First-principles data

1. gaseous Ru(dmpd), name: (2,4-dimethylpentadienyl)ruthenium: ωB97X-D3(BJ) minimum center–ligand bond length r(Ru–C) 2.061 Å, longest centre–ligand distance r_max(Ru–C) 2.170 Å
2. a 3-atom Ag cluster on Pt(111), lowest form found, unreacted with the surface: PBEsol (remark: the same calculation in r2SCAN+rVV10 missed its lab check) average adatom–adatom binding energy per atom of the cluster, isolated-adatom reference (positive = attractive) 0.12 eV, dissociation energy for loss of one atom as an isolated adatom 0.27 eV, energy per atom above the bulk-metal reference 0.08 eV, E_bind per atom, free-atom reference (positive = stable) 3.01 eV